First-principles data

With hybrid DFT (HSE06), we obtain for Mg3S2Te (space group P-3m1) (-1% uniaxial strain along [11-20]) a calculated minimum direct band gap of 1.678 eV, a total energy per atom referenced to zero strain of 0.720 meV per atom and a σ_uniaxial (tensile > 0) of -1.145 GPa.
With PET-OMat-S+D3(BJ) (machine-learned potential), we obtain for RuBi4Br2 (space group I4/m) (remark: doubtful: the cell's symmetry or starting geometry may have kept it from a lower structure) a V/N of 30 Å^3/atom.